Calculated properties

## In3Ga (Cmmm)
DFT-PBE results
density of electronic states g(E) within roughly 0.2 eV on either side of the Fermi level: 0.463 states/eV per atom

## CoPt3Ge2Si2 (Pm)
WC results
density of electronic states g(E) within roughly 0.2 eV on either side of the Fermi level: 0.294 states/eV per atom

## Fe2PtNi (R-3m, rhombohedral)
PW91 results
density of electronic states g(E) within roughly 0.2 eV on either side of the Fermi level: 0.874 states/eV per atom
⟨vF⟩: 3.544 10⁵ m/s
spin polarization near EF: -60.63 %
maximum site-projected spin moment: 2.729 μB

## MnFePdNi5 (P4/mmm, tetragonal), (100) in-plane biaxial strain of -1.6%
DFT-PBEsol results
density of electronic states g(E) within roughly 0.2 eV on either side of the Fermi level: 0.710 states/eV per atom
spin polarization near EF: -37.08 %
maximum site-projected spin moment: 3.420 μB
ΔE vs. the undeformed cell: 5.580 meV atom⁻¹
average in-plane stress (tensile positive): -4.942 GPa

## HgGaSSe, atomically thin sheet, under an in-plane biaxial strain of +1%
DFT-PBE results
density of electronic states g(E) within roughly 0.2 eV on either side of the Fermi level: 0.428 states/eV per atom
ΔE vs. the undeformed cell: 1.181 meV atom⁻¹
average in-plane stress (tensile positive): 0.773 N/m

## MnFe2Au (Pmm2, orthorhombic)
LDA (VWN) results
remark: not the ground state
density of electronic states g(E) within roughly 0.2 eV on either side of the Fermi level: 1.046 states/eV per atom
⟨vF⟩: 2.400 10⁵ m/s
spin polarization near EF: -35.54 %
maximum site-projected spin moment: 3.221 μB

## MgTiCo6C2 (P4/mmm, tetragonal)
DFT-PBEsol results
remark: doubtful
density of electronic states g(E) within roughly 0.2 eV on either side of the Fermi level: 0.457 states/eV per atom

## BaPbRu2O6 (Imm2, orthorhombic)
DFT-PBE results
density of electronic states g(E) within roughly 0.2 eV on either side of the Fermi level: 0.388 states/eV per atom
spin polarization near EF: -38.57 %
maximum site-projected spin moment: 1.336 μB

## NbPtTe4 (C2/m, monoclinic)
PBE+D3(BJ) results
density of electronic states g(E) within roughly 0.2 eV on either side of the Fermi level: 0.652 states/eV per atom

## Mo (Im-3m)
revPBE+SOC results
density of electronic states g(E) within roughly 0.2 eV on either side of the Fermi level: 0.618 states/eV per atom
⟨vF⟩: 7.985 10⁵ m/s

## PtNiGeSi (Pm, monoclinic), +3% biaxial (100) strain at constant perpendicular cell length
DFT-PBE results
density of electronic states g(E) within roughly 0.2 eV on either side of the Fermi level: 0.336 states/eV per atom
ΔE vs. the undeformed cell: 23.53 meV atom⁻¹
average in-plane stress (tensile positive): 7.653 GPa

## B2 Mo0.5W0.5
DFT-PBE results
density of electronic states g(E) within roughly 0.2 eV on either side of the Fermi level: 0.542 states/eV per atom
GH: 134.1 GPa
Young's modulus (Voigt–Reuss–Hill average): 347.4 GPa
C11: 491.5 GPa
C12: 179.2 GPa
C44: 121.1 GPa